Computed values

With r²SCAN+rVV10, we obtain for Cs2TcCl5F [I4mm] a magnitude of e²qQ/h at the Tc site of 12.2 MHz, a highest Tc NQR frequency of 2.03 MHz, a principal component of the electric field gradient at the fluorine site of 11.2 ×10²¹ V/m² and an EFG asymmetry parameter η at the F site of 0.00. With r²SCAN, we obtain for hexagonal Ni₂HfAl [P6₃/mmc] a magnitude of e²qQ/h at the Hf site of 1434 MHz, a highest Hf NQR frequency of 307 MHz, a principal component of the electric field gradient at the aluminum site of 4.01 ×10²¹ V/m², an EFG asymmetry parameter η at the Al site of 0.00, a magnitude of e²qQ/h at the Al site of 14.2 MHz and a highest Al NQR frequency of 4.26 MHz. With r²SCAN, we obtain for tetragonal TiPd₅Cu₂ [I4/mmm] a magnitude of e²qQ/h at the Cu site of 0.990 MHz and a highest Cu NQR frequency of 0.495 MHz. With r²SCAN+U+rVV10, we obtain for monoclinic Na₂Mn₂(C₂O₄)(SO₃)₂·2H₂O [C2/c] a magnitude of e²qQ/h at the Mn site of 17.3 MHz, a highest Mn NQR frequency of 5.08 MHz, a principal component of the electric field gradient at the carbon site of 3.73 ×10²¹ V/m², an EFG asymmetry parameter η at the C site of 0.28, a principal component of the electric field gradient at the sulfur site of -21.3 ×10²¹ V/m² and an EFG asymmetry parameter η at the S site of 0.07. With r²SCAN, we obtain for Ta4AlGeC2 [P-6m2] a magnitude of e²qQ/h at the Ge site of 59.5 MHz, a highest Ge NQR frequency of 9.91 MHz and a principal component of the electric field gradient at the carbon site of 0.01 ×10²¹ V/m². With r²SCAN, we obtain for tetragonal Y₂ScZnN [P4/mmm] a magnitude of e²qQ/h at the N site of 0.332 MHz and a highest N NQR frequency of 0.249 MHz. Calculations on La4CuN [Pmmn] with r²SCAN yield a magnitude of e²qQ/h at the N site of 0.808 MHz and a highest N NQR frequency of 0.675 MHz. With r²SCAN, we obtain for PtCu2Zn4 [I4/mmm] a magnitude of e²qQ/h at the Zn site of 23.3 MHz and a highest Zn NQR frequency of 6.19 MHz. Calculations on tetragonal Ag₂CuGaS₄ [I-4] with r²SCAN yield a magnitude of e²qQ/h at the Ga site of 1.20 MHz, a highest Ga NQR frequency of 0.599 MHz, a principal component of the electric field gradient at the sulfur site of 4.27 ×10²¹ V/m², an EFG asymmetry parameter η at the S site of 0.22, a magnitude of e²qQ/h at the S site of 7.16 MHz and a highest S NQR frequency of 3.61 MHz. Calculations on tetragonal Ca₂Au₃Ga₄Bi [P-4m2] with r²SCAN yield a magnitude of e²qQ/h at the Bi site of 415 MHz and a highest Bi NQR frequency of 69.2 MHz. Calculations on NbMoS4 [Cmm2] with r²SCAN+rVV10 yield a magnitude of e²qQ/h at the Mo site of 3.59 MHz and a highest Mo NQR frequency of 1.08 MHz. Calculations on trigonal ZnMnSnF₆ [P-31c] with r²SCAN+U yield a magnitude of e²qQ/h at the Mn site of 15.1 MHz, a highest Mn NQR frequency of 4.53 MHz, a principal component of the electric field gradient at the tin site of -0.76 ×10²¹ V/m², an EFG asymmetry parameter η at the Sn site of 0.00, a principal component of the electric field gradient at the fluorine site of -5.93 ×10²¹ V/m² and an EFG asymmetry parameter η at the F site of 0.48.